- CuCl3 (C2/m), uniaxial strain ε = -2.4% along [001]: EV93 magnetic moment per atom 0.00 μB per atom
- In4AlGaN6 (Pm), uniaxial strain ε = -1% along [100]: DD-r²SCANH calculated VBM–CBM gap 1.49 eV
- ordered GaAs0.8Sb0.2 (R3m), at 6 GPa: BEEF-vdW minimum optical phonon frequency ω_min at the Γ point (imaginary modes negative) 35.12 cm^-1
- Na4GaI5 (I4/m): PBEsol (remark: without LO-TO splitting) ω_max(Γ) 137 cm^-1
- LaPtGe2As (I4mm): HSE06 average DOS within approximately ±0.2 eV of the Fermi level 0.287 states/eV per atom
- LiNi2Au9 (P-3m1): PBEsol minimum optical phonon frequency ω_min at the Γ point (imaginary modes negative) 41.73 cm^-1
- HgPbS2 (P-4m2), at 1 GPa: PBE0+SOC minimum optical phonon frequency ω_min at the Γ point (imaginary modes negative) 18.41 cm^-1
- As2Se3 (C2/m), -1.5% uniaxial strain along [010], other dimensions held: MACE-MPA-0+D3(BJ) (machine-learned potential) (remark: without LO-TO splitting) ω_max(Γ) 243 cm^-1
- Ba2YZrO6 (C2/m): r2SCAN minimum optical phonon frequency ω_min at the Γ point (imaginary modes negative) 41.11 cm^-1
- lithium aluminum disulfide (P-4m2): PBEsol minimum optical phonon frequency ω_min at the Γ point (imaginary modes negative) 134.4 cm^-1, lattice thermal conductivity at 300 K, averaged over x, y and z 29.85 W/(m K), κ_lat ⊥ c at 300 K 37.56 W/(m K), lattice contribution to the c-axis thermal conductivity at 300 K 14.42 W/(m K), direction-averaged lattice contribution to the thermal conductivity at 300 K with every element isotopically pure 30.52 W/(m K), mean clamped-ion dielectric constant 4.403
- Al2AsBi (I-42d): optB88-vdW (remark: doubtful: it includes the strain energy of another functional's geometry) formation enthalpy -0.25 eV/atom
- Sr4OSe3 (R-3m): r2SCAN crystal density 4.645 g cm⁻³, nearest-neighbor distance averaged over all atoms 2.969 angstrom, lattice constant a 4.224 angstrom, cell length c 41.87 angstrom, O-site bond length averaged over the 6 nearest neighbours 2.790 angstrom